r2SCAN+rVV10 gives La3ZnN in R-3c a principal component of the electric field gradient at the lanthanum site of -23.6 ×10²¹ V/m², a La quadrupolar asymmetry parameter ηQ of 0.08, a magnitude of CQ(La) of 118 MHz, a frequency of the uppermost La NQR line of 25.2 MHz, a principal component of the electric field gradient at the zinc site of -2.53 ×10²¹ V/m² and a Zn quadrupolar asymmetry parameter ηQ of 0.00. DFT-r2SCAN predicts that TiYGe in P4/nmm has a principal component of the electric field gradient at the germanium site of 1.68 ×10²¹ V/m², a Ge quadrupolar asymmetry parameter ηQ of 0.00, a magnitude of CQ(Ge) of 7.97 MHz and a frequency of the uppermost Ge NQR line of 1.33 MHz. DFT-r2SCAN predicts that Al6Ga2Ni in P-62m has a principal component of the electric field gradient at the nickel site of 1.14 ×10²¹ V/m², a Ni quadrupolar asymmetry parameter ηQ of 0.00, a magnitude of CQ(Ni) of 4.45 MHz, a frequency of the uppermost Ni NQR line of 2.23 MHz, a principal component of the electric field gradient at the gallium site of 5.63 ×10²¹ V/m² and a Ga quadrupolar asymmetry parameter ηQ of 0.00. r2SCAN+rVV10 predicts that SnGaBa2N in P21/m has a principal component of the electric field gradient at the gallium site of 15.4 ×10²¹ V/m², a Ga quadrupolar asymmetry parameter ηQ of 0.70, a magnitude of CQ(Ga) of 63.6 MHz, a frequency of the uppermost Ga NQR line of 34.3 MHz, a principal component of the electric field gradient at the tin site of 9.48 ×10²¹ V/m² and a Sn quadrupolar asymmetry parameter ηQ of 0.09.